Q: What does r2SCAN+D3(BJ) give for a Ti_Ta center in 1T-tantalum(IV) sulfide in P-3m1, no. 164 (1 in 9)?
A: The substitutional energy is -1.11 eV.

Task: estimate the optB88-vdW result for a P_Se center (site 1 of 2) in Ir4LaSe8 in R-3m, no. 166 (1 in 16) (remark: doubtful: it includes the strain energy of another functional's geometry).
Answer: substitutional energy 0.04 eV

Q: What does r2SCAN+rVV10 give for Ni substituting for Pt in CaLaPt4 in F-43m (1 in 16)?
A: The substitutional energy is 1.01 eV.

Q: What does DFT-PBEsol give for Bi substituting for Sn in Zr6PdSn2 in P31m (1 in 6)?
A: The substitutional energy is 0.31 eV.

Task: estimate the N12 result for an As_Ni center in δ-Ni2Al3 (1 in 18).
Answer: substitutional energy 2.00 eV

Task: estimate the MACE-MPA-0+D3(BJ) (machine-learned potential) result for Pb substituting for Al in Mn2CoAl in F-43m (1 in 8).
Answer: substitutional energy 3.01 eV

Task: estimate the DFT-r2SCAN result for an As_Cu center in NiAs-type CuSn in P63/mmc, no. 194 (1 in 16).
Answer: substitutional energy 0.87 eV

Task: estimate the r2SCAN+D3(BJ)-ATM result for C substituting for P (8-fold site) in Sr3Cd2P4 in C2/m (1 in 16) (remark: doubtful: it includes the strain energy of another functional's geometry).
Answer: substitutional energy 3.70 eV

Task: estimate the SevenNet-l3i5 (machine-learned potential) result for Ge substituting for N in Ga4NAs2Sb in I-42m (1 in 4).
Answer: substitutional energy -0.60 eV

Task: estimate the AM05 result for a Re_Al center in L12 titanium trialuminide (1 in 24) (remark: doubtful: it includes the strain energy of another functional's geometry).
Answer: substitutional energy -0.32 eV

Q: What does r2SCAN+rVV10 give for a Zn_Co center (9-fold site) in AlCoHf in P31m, no. 157 (1 in 9)?
A: The substitutional energy is 0.12 eV.

Task: estimate the SCAN+rVV10 result for an I_Te center (next to 1 Pd, 2 Pt and 1 Se) in PdPtTe2Se2 in Pc, no. 7 (1 in 8) (remark: doubtful: it includes the strain energy of another functional's geometry).
Answer: substitutional energy 0.62 eV

Q: What does MACE-MPA-0 (machine-learned potential) give for a N_S center (4-fold site) in Co2BaS3 in Cmcm, no. 63 (1 in 12)?
A: The substitutional energy is 1.01 eV.

Q: What does DFT-r2SCAN give for Zn substituting for Ga in ZrNbGa in I4/mmm (1 in 10)?
A: The substitutional energy is 1.16 eV.

Task: estimate the PET-OMat-S (machine-learned potential) result for a S_P center (site 4 of 8) in thallium pentaphosphide in Pmc21, no. 26 (1 in 20).
Answer: substitutional energy -0.27 eV

Task: estimate the PET-OMAD-S (machine-learned potential) result for Na substituting for Sr in SrPt4Ga2Al in R-3m (1 in 4).
Answer: substitutional energy 1.74 eV

Task: estimate the MACE-MPA-0 (machine-learned potential) result for Bi substituting for Sn in AuSnAs in P3m1 (1 in 9).
Answer: substitutional energy 0.14 eV

Q: What does DFT-HSE06 give for a Pb_Ti center (next to 6 N) in Al2Ti5CN2 in R-3m, no. 166 (1 in 20) (remark: doubtful: it includes the strain energy of another functional's geometry)?
A: The substitutional energy is 10.19 eV.

Task: estimate the DFT-HSE06 result for a Pb_Ag center in InAgMg2Se4 in Cm, no. 8 (1 in 4) (remark: doubtful: it includes the strain energy of another functional's geometry).
Answer: substitutional energy 1.16 eV

Q: What does DFT-r2SCAN give for Cl substituting for F in RbF2 in I4/mmm (1 in 16)?
A: The substitutional energy is -0.03 eV.

Task: estimate the r2SCAN+rVV10 result for a Nb_Ni center in nickel (1 in 27).
Answer: substitutional energy -0.43 eV

Task: estimate the r2SCAN+SOC result for a Ta_Mo center (site 1 of 3) in VMo3S3Te5 in P1, no. 1 (1 in 6) (remark: doubtful: it includes the strain energy of another functional's geometry).
Answer: substitutional energy -0.78 eV

Task: estimate the OFR2 result for a Si_Al center in AlY3N in Pm-3m, no. 221 (1 in 8) (remark: doubtful: it includes the strain energy of another functional's geometry).
Answer: substitutional energy -0.03 eV

Task: estimate the SG4 result for Pb substituting for Sn in NbMoSn4 in I4/mcm (1 in 16) (remark: doubtful: it includes the strain energy of another functional's geometry).
Answer: substitutional energy 0.76 eV

Q: What does DFT (LDA) give for Cd substituting for Cu in MgCu2GeTe4 in I-42m (1 in 8) (remark: doubtful: it includes the strain energy of another functional's geometry)?
A: The substitutional energy is -0.28 eV.

Q: What does DFT-r2SCAN give for a Cl_P center in V3P in Pm-3n, no. 223 (1 in 8)?
A: The substitutional energy is 4.10 eV.

Task: estimate the DFT-HSE06 result for Al substituting for Ge in Cu2ZnGeTe4 in I-4 (1 in 5) (remark: doubtful: it includes the strain energy of another functional's geometry).
Answer: substitutional energy -0.97 eV

Task: estimate the r2SCAN+D3(BJ)-ATM result for a Ti_Mo center in wolframite-type magnesium molybdate (1 in 4).
Answer: substitutional energy 1.30 eV

Task: estimate the DFT-PBEsol result for a Fe_Co center (site 1 of 3) in Co4IrRu2Ti in C2/m, no. 12 (1 in 16).
Answer: substitutional energy 0.06 eV

Q: What does DFT-r2SCAN give for a Cu_Cr center in Z phase (CrNbN) (1 in 8)?
A: The substitutional energy is 1.46 eV.

Q: What does SevenNet-0 (machine-learned potential) give for a F_O center (site 6 of 8) in Ti2HfGeO8 in Pmm2, no. 25 (1 in 32)?
A: The substitutional energy is -0.87 eV.

Q: What does DFT-HSE06 give for As substituting for Ge (site 3 of 3) in ZrCo6Ge6 in Immm (1 in 12) (remark: doubtful: it includes the strain energy of another functional's geometry)?
A: The substitutional energy is -0.12 eV.